{"formula": "Al3In4N2Sb5", "sg": "No. 160", "xc": "vdW-DF-cx", "remark": "doubtful: it includes the strain energy of another functional's geometry", "energy of formation [eV/atom]": 0.1}
{"formula": "CsYIn2I2Br4", "sg": "P1", "xc": "r²SCAN", "energy of formation [eV/atom]": -1.6}
{"formula": "Pt3Se4Te2", "sg": "No. 164", "xc": "LDA", "remark": "doubtful: it relaxed to a cell whose proportions differ from the given one's by over 8%", "energy of formation [eV/atom]": -0.4}
{"formula": "stannite SnCdAg2S4", "xc": "LDA", "energy of formation [eV/atom]": -0.4, "measured": "SnCdAg2S4 (phase not stated): formation enthalpy = -383.3 kJ/mol, or -0.4966 eV/atom (298 K)"}